{"formula": "trigonal ordered Ta0.25Nb0.75V2", "sg": "P3m1, No. 156", "xc": "r²SCAN", "plasma frequency [eV]": 2.44, "rms Fermi velocity ⟨v_F²⟩^(1/2) [×10⁵ m/s]": 1.97, "bulk resistivity × electron mean free path [×10⁻¹⁶ Ω m²]": 18.7, "lowest free-carrier plasma energy [eV]": 2.27, "Drude plasma energy (maximum over directions) [eV]": 2.52, "resistivity–mean free path product along the best axis [×10⁻¹⁶ Ω m²]": 17.6}
{"formula": "tetragonal Sc2RhGa", "sg": "P4/mmm, No. 123", "xc": "r²SCAN", "density of electronic states at ε_F [per eV per atom]": 0.51}
{"formula": "Sc2Mn3Al", "sg": "C2", "xc": "r²SCAN", "modulus of rigidity [GPa]": 58.6, "modulus of elasticity [GPa]": 138, "Poisson ratio": 0.18, "volumetric mass density [g/cm^3]": 4.42, "incompressibility K [GPa]": 70.8, "A_U": 0.17}
{"formula": "tetragonal Pd14AgBi", "sg": "P4/mmm, No. 123", "xc": "r²SCAN", "avg. Bader vol. (Pd) [Å^3]": 15.5, "avg. Bader vol. (Ag) [Å^3]": 15.1, "avg. Bader vol. (Bi) [Å^3]": 17.4}
{"formula": "Rh12Ir3Cu", "sg": "P4/mmm", "case": "193Ir Mössbauer spectrum", "xc": "r²SCAN", "mean IS (vs. metallic Ir) [mm/s]": 0.71}
{"formula": "La3Au4Ge4", "sg": "Immm", "xc": "r²SCAN", "unscreened Drude plasma energy [eV]": 2.92, "lowest principal unscreened plasma frequency [eV]": 2.10, "energy of the lowest plasmon mode [eV]": 12.85, "solar absorptance of an opaque sample [%]": 49, "light transmittance τ_v of a 10 nm layer [%]": 28, "energy width ΔE of the hyperbolic window [eV]": 0.00}
{"formula": "trigonal Ta3SeBr7", "sg": "P3m1, No. 156", "xc": "r²SCAN+rVV10", "ΔE(VB1–VB2) [eV]": 0.00}
{"formula": "Na2NiTeO6", "sg": "P-31c", "xc": "r²SCAN+U", "energy above the convex hull [meV/atom]": 10, "volumetric mass density [g/cm^3]": 4.71, "energy of formation including the spin-orbit interaction [eV/atom]": -1.411}
{"formula": "orthorhombic ScMg5", "sg": "Cmmm, No. 65", "xc": "r²SCAN", "unscreened Drude plasma energy [eV]": 4.75, "lowest principal unscreened plasma frequency [eV]": 4.10, "energy of the lowest plasmon mode [eV]": 11.21, "LSPR quality factor −ε′/ε″ (λ = 633 nm)": 0.72, "solar absorptance of an opaque sample [%]": 27, "light transmittance τ_v of a 10 nm layer [%]": 22}
{"formula": "monoclinic SrIn2Sn3", "sg": "C2/c, No. 15", "xc": "r²SCAN", "interband contribution to ε_2 at 0.5 eV": 138, "interband contribution to ε_2 at 0.75 eV": 92, "interband contribution to ε_2 at 1 eV": 59, "interband contribution to ε_2 at 1.25 eV": 46, "interband contribution to ε_2 at 1.5 eV": 36, "interband contribution to ε_2 at 2 eV": 25}
{"formula": "tetragonal Sr3FeSbO7", "sg": "I4mm, No. 107", "xc": "r²SCAN+U", "m*_DOS (electrons) [m_e]": 0.66, "conduction-band effective DOS at 300 K [cm⁻³]": 1.3e+19, "splitting between the lowest CB and the next like-spin CB [eV]": 1.01, "effective mass (holes) [m_e]": 0.92, "DOS effective mass m*_DOS (holes) [m_e]": 2.9, "effective density of states for holes at T = 300 K [cm⁻³]": 1.3e+20}
{"formula": "YFeNi4", "sg": "P-6m2", "xc": "r²SCAN", "unscreened Drude plasma energy [eV]": 3.81, "lowest principal unscreened plasma frequency [eV]": 3.64, "energy of the lowest plasmon mode [eV]": 12.87, "LSPR quality factor −ε′/ε″ (λ = 633 nm)": 0.27, "solar absorptance of an opaque sample [%]": 35, "light transmittance τ_v of a 10 nm layer [%]": 20}
{"formula": "NaCrF4", "sg": "P21/c", "xc": "r²SCAN+U", "K/μ": 2.64, "longitudinal wave velocity [km s⁻¹]": 4.74, "transverse sound velocity [km s⁻¹]": 2.38, "average sound speed v_avg [km s⁻¹]": 2.67, "Debye temperature (Θ_D) [K]": 343, "minimum lattice thermal conductivity [W/m-K]": 0.99}
{"formula": "KCuRhBr6", "sg": "C2", "xc": "r²SCAN+U+rVV10", "μ_Cu [μ_B]": 0.50, "μ_Rh [μ_B]": 0.03}
{"formula": "monoclinic AlP2O6F", "sg": "C2/c, No. 15", "xc": "r²SCAN", "volumetric mass density [g/cm^3]": 2.74}
{"formula": "Pd2PtSb", "sg": "P4/mmm", "xc": "r²SCAN", "mean atomic volume [Å³/atom]": 16.4}
{"formula": "tetragonal SrSc4Pd5", "sg": "P4/mmm, No. 123", "xc": "r²SCAN", "energy width ΔE of the hyperbolic window [eV]": 0.00, "⟨ε_2^inter⟩ (800–2500 nm)": 32}
{"formula": "Mg14MnTiO16", "sg": "Pmmm", "xc": "HSE", "largest unsigned sphere-projected magnetic moment among manganese sites [μ_B]": 4.15, "largest unsigned sphere-projected magnetic moment among titanium sites [μ_B]": 1.27}
{"formula": "triclinic Ba2Co2Ge2N", "sg": "P-1, No. 2", "xc": "r²SCAN", "elastic modulus c45 [GPa]": 1.5, "elastic modulus c46 [GPa]": 8.4, "elastic modulus c56 [GPa]": -5.4}
{"formula": "monoclinic K2Cu2US4", "sg": "C2/m, No. 12", "xc": "r²SCAN", "m_h* (∥ b) [m_e]": 0.63}
{"formula": "monoclinic Cu2CoSiO5", "sg": "C2/m, No. 12", "xc": "r²SCAN+U", "elastic modulus c11 [GPa]": 207, "elastic modulus c12 [GPa]": 109, "elastic modulus c13 [GPa]": 92.5, "elastic modulus c22 [GPa]": 185, "elastic modulus c23 [GPa]": 95.5, "elastic modulus c33 [GPa]": 228}
{"formula": "monoclinic VMo4Al", "sg": "C2/m, No. 12", "xc": "r²SCAN", "ρ × λ (worst axis) [×10⁻¹⁶ Ω m²]": 16.2}
{"formula": "trigonal KLiRuF6", "sg": "P312, No. 149", "xc": "r²SCAN", "shortest Ru–F distance [angstrom]": 1.93, "shortest Li–F distance [angstrom]": 2.03, "shortest K–F distance [angstrom]": 2.64}
{"formula": "tetragonal Sc2ZrNbO", "sg": "P4/mmm, No. 123", "xc": "r²SCAN", "real dielectric function ε_1(633 nm)": -4.2, "imaginary permittivity ε″ at 633 nm": 22}